compound & symmetry & case & functional & remark & result \\
\hline
WFe$_2$Al (110) & P4/mmm, No. 123 & 12.1 Å thick film & DFT-r2SCAN & - & work function 4.78 eV \\
Ba$_2$VN$_3$ & Cmcm, No. 63 & neutral missing barium atom ($\mathrm{Va_{Ba}}$), periodic cell with 36 atoms & DFT (LDA) & - & net spin moment of the cell 1.999 μB; largest spin moment on one atom 0.337 μB \\
IrAl6Si2 & P-62m & - & PET-OMat-S (machine-learned potential) & - & shear modulus (Hill average) 25.73 GPa; Young's modulus (Hill average) 70.84 GPa; elastic constant C11 149.1 GPa; elastic constant C12 96.17 GPa; elastic constant C13 64.57 GPa; elastic constant C33 124.5 GPa \\
YCo$_2$P$_2$ & P4/nmm, No. 129 & ruthenium incorporated on the cobalt sublattice ($\mathrm{Ru_{Co}}$) (4-fold site), site fraction 1/16 & BEEF-vdW & doubtful: it includes the strain energy of another functional's geometry & substitution energy -0.14 eV \\
MnAg3S4 & I-42m & (100) surface, 5.6 Å film & DFT-PBEsol & - & surface energy 0.47 J/m2 \\
TiSnTaS6 & Cm & neutral Sn interstitial, 27-atom cell, from the pure elements & rVV10 & - & formation energy 0.74 eV \\
Sn2GeSi & Ama2 & (100) surface, 8.5 Å film, hydrogen-capped & HISS & - & calculated smallest direct gap 1.786 eV \\
Ti$_2$NbCo & - & (110)-oriented film, about 8 Å thick, orientation given in the ordered crystal's axes, with iridium in place of the outermost cobalt & BEEF-vdW & - & density of states within about 0.2 eV of the Fermi level 1.119 states/eV per atom \\
NbPt$_3$ & Pmmn, No. 59 & - & TM & - & density of states within about 0.4 eV of the Fermi level 0.600 states/eV per atom \\
Sn$_3$TeSe$_8$ & - & freestanding sheet & rVV10 & - & calculated widest gap near the Fermi level 0.372 eV; calculated gap between filled and empty levels 0.372 eV \\
Sr$_2$Pd$_4$As$_3$ & I$\bar{4}$m2, No. 119 & - & DFT-PBEsol & - & formation energy -0.82 eV/atom \\
Ta₂WMoP₄ & P6̄m2 & neutral H interstitial (Hᵢ), 32-atom cell, from the pure elements & MACE-MPA-0 (machine-learned potential) & - & formation energy 0.12 eV \\
ScZnVO4 & Imma & neutral Sc vacancy, 28-atom cell & DFT-PBEsol & - & density of states within about 0.4 eV of the Fermi level 0.332 states/eV per atom; spin polarisation near the Fermi level 88.45 %; net spin moment of the cell 4.99 μB \\
Nb$_2$IrPdSi$_2$ & Pmc2$_1$, No. 26 & - & DFT (LDA) & doubtful: it includes the strain energy of another functional's geometry & formation energy -0.81 eV/atom \\
Mg$_3$Y$_2$Cu & R$\bar{3}$m, No. 166 & - & DFT-r2SCAN & - & lattice constant a 5.851 Å; lattice constant c 14.12 Å \\
SmVO$_3$ (001) & Pnma, No. 62 & 5.4 Å thick film & DFT-PBEsol & - & mean distance to the nearest neighbour 1.940 Å; distance between the film's outermost nuclei 4.617 Å; shortest distance between two atoms 1.783 Å \\
MgZnGa (110) & C2/m, No. 12 & 11.1 Å thick film & DFT-r2SCAN & - & mean distance to the nearest neighbour 2.635 Å; distance between the film's outermost nuclei 10.12 Å; shortest distance between two atoms 2.459 Å \\
TaCu$_2$Co$_3$Al$_3$ & Amm2, No. 38 & - & DFT-r2SCAN & doubtful: the cell and its end members may not have kept one structure & energy of mixing from CuCoAl and TaCoAl in the P-62m structure 54.52 meV/atom \\
ZrSn$_2$O$_6$ & P$\bar{3}$1m, No. 162 & neutral missing tin atom ($\mathrm{v_{Sn}}$), supercell size: 27 atoms, reference: pure elements & DFT-HSE06 & doubtful: it includes the strain energy of another functional's geometry & formation energy 12.64 eV \\
Ca$_2$IrPt$_3$Si$_4$ & P$\bar{4}$m2, No. 115 & neutral interstitial nitrogen atom ($\mathrm{N_{i}}$), supercell size: 30 atoms, reference: pure elements & DFT-HSE06 & doubtful: it includes the strain energy of another functional's geometry & formation energy 1.19 eV \\
NiAl4 & I4/mmm & - & DFT-PBEsol & - & formation energy -0.27 eV/atom \\
Pd2Te2SeS & - & Br substituting for Se in a sheet, 1 in 4 & optPBE-vdW & - & density of states within about 0.4 eV of the Fermi level 0.475 states/eV per atom \\
CoNiAs (10$\bar{1}$0) & P$\bar{6}$2m, No. 189 & 15.6 Å thick film & MACE-MPA-0 (machine-learned potential) & - & surface energy 1.28 J/m2 \\
W$_3$MoS$_2$Se$_4$Te$_2$ & P3m1, No. 156 & arsenic incorporated on the selenium sublattice ($\mathrm{As_{Se}}$) (site 3 of 4), site fraction 1/12 & r2SCAN+D3(BJ) & - & lattice constant a 3.323 Å; lattice constant c 26.12 Å; mean distance from the doped site to its 3 nearest neighbours 2.524 Å; change in volume per atom -0.546 % \\
MoIr (110) & P4/mmm, No. 123 & 5.8 Å thick film & LDA (VWN) & - & density of states within about 0.2 eV of the Fermi level 1.229 states/eV per atom \\
Sr$_3$Ni$_3$Ga$_4$ (11$\bar{2}$0) & R3m, No. 160 & 20.5 Å thick film & vdW-DF2 & doubtful: it includes the strain energy of another functional's geometry & surface energy 0.75 J/m2 \\
MgCo & Fd$\bar{3}$m, No. 227 & neutral cobalt interstitial ($\mathrm{Co_{i}}$), 24-atom simulation cell, Mg-rich chemical potentials & r2SCAN+rVV10 & doubtful: it includes the strain energy of another functional's geometry & formation energy 1.81 eV \\
Ir$_5$Co$_9$ & P3m1, No. 156 & - & vdW-DF-C09 & doubtful: it includes the strain energy of another functional's geometry & formation energy 0.06 eV/atom \\
Mg2BeCdS4 & R3m & In substituting for Cd (site 1 of 2), 1 in 6 & optB86b-vdW & doubtful: the moment doesn't fit the electron count, so bands are partly filled on this k-mesh & calculated widest gap near the Fermi level 1.351 eV; calculated gap between filled and empty levels 0.000 eV \\
TaWS$_3$Se & P1, No. 1 & phosphorus incorporated on the selenium sublattice ($\mathrm{P_{Se}}$) (next to 2 Ta and 1 W), site fraction 1/4 & PET-MAD-S 1.6 (machine-learned potential) & doubtful: it includes the strain energy of another functional's geometry & substitution energy 1.30 eV \\
Pt$_6$Ge$_3$Si & C2/m, No. 12 & palladium incorporated on the platinum sublattice ($\mathrm{Pd_{Pt}}$) (next to 3 Ge, 5 Pt and 2 Si), site fraction 1/18 & PET-MAD-S 1.6 (machine-learned potential) & - & substitution energy -0.07 eV \\
AgCuZnGeTe$_4$ & I$\bar{4}$, No. 82 & - & optPBE-vdW & - & density of states within about 0.4 eV of the Fermi level 0.260 states/eV per atom \\